First-principles data

DFT-PBEsol gives Ag3 Fe1 (Pm-3m) (remark: not the ground state) a mass per unit volume of 10.02 g/cm3, a nearest-neighbor distance averaged over all atoms of 2.812 Å, an a-axis length of 3.977 Å, an Ag–neighbour distance averaged over the 12 closest atoms of 2.812 Å and a Fe–neighbour distance averaged over the 12 closest atoms of 2.812 Å.